Calculated properties

Formula & Space group & measured & Functional & Remark & Result \\
\hline
Al₄Se₃S & P3m1 & - & PBE+D3(BJ) & - & density 3.296 g/cm³; average nearest-neighbor distance ⟨dNN⟩ 2.420 Å; unit-cell parameter a 3.687 Å; mean distance between the aluminum site and the 4 closest atoms 2.456 Å \\
Th₂BiO₂I & P4mm & - & DFT-LDA & - & E_form -2.7 eV/atom \\
HfSi₇C₈ & Pm & - & GFN1-xTB (tight binding) & doubtful & conduction-band effective mass 3.79 m₀ \\
hcp platinum & P6₃/mmc & Pt (cubic, Fm-3m): density 21.4 g/cm³ & DFT (PBE) & - & density 20.66 g/cm³; average nearest-neighbor distance ⟨dNN⟩ 2.758 Å; unit-cell parameter a 2.758 Å; c 4.762 Å; mean distance between the platinum site and the 12 closest atoms 2.811 Å \\